Simulation summary

With rev-vdW-DF2, we obtain for 1T-SnSe2 (P-3m1) (-1% uniaxial strain along [1-100]) (remark: without LO-TO splitting) a maximum zone-center phonon frequency (no LO-TO splitting) of 231 1/cm.
With DFT-PBE, we obtain for Co₅Cu₃ (Fmm2) a net spin moment of 1.01 μ_B/atom.
Calculations on MgHgZnTe₃ (Cm) with HSE06@PBE yield a theoretical VBM–CBM gap of 1.57 eV.
With GLLB-SC, we obtain for Ge₁₃Si₃ (Cm) (-0.5% uniaxial strain along [010]) a theoretical minimum direct band gap of 0.344 eV.